Computed values

With ωB97X-D3(BJ), we obtain for gaseous MoO2Cl2(thf)⁻ (doublet, in loosely held pieces, anion of: dichlorodioxo(tetrahydrofuran)molybdenum) a d_min(Mo–O) of 1.697 Å and a d_min(Mo–Cl) of 2.350 Å.